Computed values

With r²SCAN, we obtain for monoclinic Pr2Cd6O8(O2) in C2/m a formation energy of -1.79 eV/atom.
Calculations on tetragonal MnMoN in P4/nmm with r²SCAN yield a formation energy of -0.30 eV/atom.